Computed values

Crystal & Symmetry & System & Functional & Nearest-neighbour As–Zn distance, charge state 0 [Å] & off-center distance of the As dopant, charge state 0 [Å] \\
\hline
MgZnSe2 & P-4m2 & As on Se's site, an ordered alloy & HSE06 hybrid DFT & 2.42 & 0.14 \\